Calculated properties

Mg2Cd2SSeTe2 (space group Pmm2); PBEsol; conduction-band effective mass 0.14 m_e
delafossite LuAgO2; PBEsol; conduction-band effective mass 0.50 m_e
W3MoSe7Te (space group Cm); rVV10 (remark: doubtful: the k-points may have missed a band edge, or a crossing of bands); conduction-band effective mass 0.60 m_e
BaSrZr2O6 (space group Amm2); r2SCAN; conduction-band effective mass 0.52 m_e
LaBi2O4Cl (space group P4/mmm); r2SCAN; conduction-band effective mass 0.30 m_e
Pb2InVO6 (space group Pmm2); rev-vdW-DF2 (remark: doubtful); conduction-band effective mass 1.75 m_e
MoSSe, freestanding sheet, uniaxial strain of +1.5% in the sheet plane, transverse to the shortest primitive vector; PBE; conduction-band effective mass 0.49 m_e
MnGa2O4 (space group Fd-3m), +3% uniaxial strain along [110]; PBEsol; conduction-band effective mass 0.26 m_e
AgSrLaTeO6 (space group F-43m); r2SCAN; conduction-band effective mass 0.42 m_e
Rb2AgSb (space group Cmcm); PBEsol; conduction-band effective mass 0.44 m_e
CsLuTi2O6 (space group Amm2), P = 6 GPa; r2SCAN; conduction-band effective mass 1.45 m_e
Ba2SrSi6N2O12 (space group P3), P = 12 GPa; PBE; conduction-band effective mass 0.54 m_e